Computed values

Co₂Fe₂Ni₃ [Cm, no. 8] / EAM (force field) / bulk modulus: 158 GPa
K₉NTe₃ [Pm3̄m, no. 221] / PBEsol / bulk modulus: 16 GPa